Computed values

crystal	theory	nearest-neighbor Rh distance at the saddle point of the minimum-barrier hop [Å]	Δz from the clean surface's topmost atom, at the saddle point of the hop with the lowest activation energy [Å]	Bader charge in the transition state (TS) of the easiest hop [e]	size of the adatom's Hirshfeld spin moment at the activated state of the easiest hop [μ_B]
single Sn adatom on the Rh(110) surface	DFT (PBEsol)	2.53	1.51	0.53	0.00